Calculated properties

compound; space group; case; functional; remark; result
rutile germanium(IV) oxide; -; diffusion of interstitial Be, path: the lowest for long-range travel along one line, charge +2; r2SCAN meta-GGA; not checked against measurements; "diffusion barrier at -1.5% volume change under isotropic (hydrostatic) strain 0.659 eV; diffusion barrier at +1.5% volume change under isotropic (hydrostatic) strain 0.627 eV; activation energy for migration under -2% biaxial strain in the (001) plane 0.745 eV; activation energy for migration under +2% biaxial strain in the (001) plane 0.517 eV; migration energy at -1% strain under uniaxial stress along [100], most favorable orientation 0.644 eV; migration energy at +1% strain under uniaxial stress along [100], most favorable orientation 0.618 eV"
amorphous SiC:H dielectric whose H atomic fraction is 42% (represented by Si40C44H60); -; reaction Si-H + H2S → Si-SH + H2 of one molecule with one Si-H bond, at one 1.5 Å bond picked for a low transition state, with the attacked Si bonded to 1 H and 3 C, and the leaving H to 1 Si, in the product; r²SCAN+rVV10; the glass is a bond-switching model; "Bader charge on the attacked Si atom 2.69 e; atoms-in-molecules (AIM) net charge of the molecule's sulfur -0.66 e"
alpha-quartz SiO2; P3221; Zr on Si's site next to interstitial O, charge +1, spin 1/2, about C1 symmetry, nucleus: Si with 4 O at 1.59 to 1.71 Å, 2.52 Å from the atom with the most spin; HSE06 hybrid DFT; -; "integrated spin magnetization in the atom's Voronoi volume 0.004 electrons; N_s↑ − N_s↓ in the atom's PAW sphere -0.001 electrons; integrated d spin density inside the atomic PAW sphere 0.003 electrons"
3C-SiC; F-43m; Mg on Si's site, 3C polytype, charge 0, spin 1, about C3v symmetry, nucleus: C with 3 Si at 1.82 Å and 1 Mg at 2.04 Å, 3.44 Å from the atom with the most spin; PBEsol on HSE06 geometries; -; "A_iso(¹³C) -1.15 MHz; b(¹³C) (where A∥ = a + 2b) -0.58 MHz; integrated spin magnetization in the atom's Voronoi volume 0.020 electrons"
CHCHNH2 on Co/Si-terminated CoSi2(110); -; -; rev-vdW-DF2; this method missed its lab check; ΔE_f (vs. CH4(g), NH3(g), H2(g)) 1.59 eV
As DB (AsGaIn back-bonded) near Al2O3/In0.5Ga0.5As(001) with As termination; -; 1.3 Å into the In0.5Ga0.5As from interface 1, the upper As-terminated (001) face of In0.5Ga0.5As against Al2O3, total charge 0, reaction: As-H + NH3 → As-NH2 + H2; r²SCAN + transition-state theory with a kT/h prefactor; "one path at one site in one model; may include a change elsewhere in the stack; not checked against measurements"; "log10 of the forward rate constant (s⁻¹) from the ZPE-corrected barrier at 125 °C -12.7; log10 of the forward rate constant (s⁻¹) from the ZPE-corrected barrier at 400 °C -2.0; log10 of the ZPE-corrected reverse rate constant in s⁻¹ at 125 °C -0.9; log10 of the ZPE-corrected reverse rate constant in s⁻¹ at 400 °C 5.0"
diamond cubic Si; Fd-3m; S on Si's site next to interstitial C, charge +1, Cs symmetry, local vibrational mode: the 2nd highest of 2; HSE06 at r²SCAN's lattice; -; harmonic frequency calculated in the 64-atom host supercell with one k-point 792 cm⁻¹
amorphous Ga2O3; -; "O atom (bonded to 3 Ga; 1.94 Å from the defect) at an O vacancy (charge 0; the missing O was bonded to 3 Ga; nearest metals Ga at 2.1 Å, Ga at 2.1 Å, Ga at 2.3 Å, Ga at 3.0 Å and Ga at 3.2 Å)"; HSE06 on r²SCAN geometries; "such values missed their lab check; a learned potential made the glass"; ¹⁷O quadrupolar coupling constant C_Q 5.93 MHz
hydroxylated α-Al2O3 (0001) with a bridging OH density of 15.3 nm⁻²; -; reaction O-H* + AlHMe2 → O-AlMe2* + H2 (first ligand exchange), slab area 1.37 nm² per cell; r²SCAN+rVV10; other bonds change too; "H···H distance at the TS (bond formation) 1.06 Å; saddle-point distance R(Al···O) of the bond formed in the reaction 1.77 Å; TS bond length of the scissile O-H bond 1.18 Å; TS bond length of the scissile Al-H bond 1.77 Å; saddle-point imaginary-mode frequency (lower bound) 253 cm⁻¹"
m-zirconium(IV) oxide; -; Tc-on-Zr substitution (Tc_Zr), net spin moment: 1 μB for charge -2, 2 μB for charge -3; HSE06 hybrid DFT; "the spin is unsure; a lower electronic state was found; one charge is never the lowest (negative U); one vibration describes it poorly; from an extrapolated curve; such barriers missed their lab check, and real ones can be far lower"; Marcus barrier for electron capture in charge state -2 0.36 eV
aqueous speciation reaction [B(C2H3O2)(OH)2] + H2O = [B(C2H3O2)(OH)3]^- + H^+; -; ligand, in any protonation state: acetate; ωB97M-V/SMD//B3LYP-D4 with 12 explicit outer waters plus a DLPNO-CCSD(T) correction found without them; "the same calculation in ωB97M-V/SMD missed its lab check; the method's mean absolute error on like measurements is 1.9 log units"; acid ionization constant (pK_a) at 25 °C 1.5
wurtzite aluminium nitride; -; Ti-on-Al substitution next to an O-on-N substitution (Ti_Al–O_N), charge -1, spin 3/2, about C1 symmetry, nucleus: O with 3 Al at 1.80 to 1.91 Å and 1 Ti at 2.16 Å, part of the defect, 2.16 Å from the atom with the most spin; r²SCAN on HSE06 geometries; in a test radical the isotropic part was over 25% off the all-electron value; "isotropic ¹⁷O HFCC -23.7 MHz; ¹⁷O dipolar hyperfine coupling T (A∥ = a_iso + 2T) 2.19 MHz"
m-hafnium(IV) oxide; -; O vacancy next to a C-on-O substitution (V_O–C_O), at O sites with 4 Hf neighbors (average 2.20 Å) and 3 Hf neighbors (average 2.08 Å), spin moment 0 μB in the +2 charge state and 1 μB in the +1 charge state, with the +2 charge state in a metastable structure; HSE06 hybrid DFT; "one charge is never the lowest (negative U); a lower electronic state was found; such values missed their lab check"; "E_rel (q = +2, from the q = +1 geometry) 1.54 eV; E_rel (q = +1, from the q = +2 geometry) 3.23 eV"
amorphous In-Ga-Zn oxide (In:Ga:Zn = 3:1:1); -; "metal with a share of the trapped electrons at an O vacancy holding one H (charge -1; with two electrons trapped on metals)"; HSE06 ΔSCF on r²SCAN geometries; "not checked against measurements; a learned potential made the glass; without the cell's charged background, about 0.2 eV higher per unit of positive charge; most sites may ionize in a larger cell; some sites include a lasting rearrangement of the glass; most sites are probably less stable than at charge +1"; "Zn 2p binding energy minus its mean value in the defect-free film (averaged over 5 Zn sites) -0.02 eV; lowest Zn 2p chemical shift from the mean zinc binding energy in the defect-free film (5 sites where the atom is zinc) -0.19 eV; Zn 2p core-level binding energy shift relative to the Zn average in the defect-free film (maximum over 5 sites where the atom is Zn) 0.22 eV"
a-InZnO (In:Zn = 1:5); -; "In atom (with a share of the trapped electrons; neighbours O at 2.14, 2.20, 2.33, 2.37 and 2.43 Å; nearest metal Zn at 2.90 Å; 1.94 Å from the defect) at an O vacancy (charge 0; the missing O was bonded to 2 In and 2 Zn; nearest metals Zn at 1.7 Å, In at 1.9 Å, In at 2.3 Å, Zn at 2.3 Å and Zn at 2.9 Å)"; LAK ΔSCF on r²SCAN geometries; "not checked against measurements; a learned potential made the glass; it may ionize in a larger cell"; In 3d core-level shift (CLS) from the mean In binding energy in the pristine film -0.37 eV
WOF4* → WOF3* + F* on W-precovered, Si-terminated tetragonal WSi2(112) (18.5 W/nm²); -; cell cross-section 1.24 nm^2; harmonic transition-state theory on optB88-vdW//rev-vdW-DF2; "the same calculation in rev-vdW-DF2 missed its lab check on clean surfaces' barriers; the layer is metastable; only an estimate, as no saddle converged; may be too fast, as any rise to the separated fragments isn't counted"; reactive sticking coefficient at 300 °C (log10) 0.0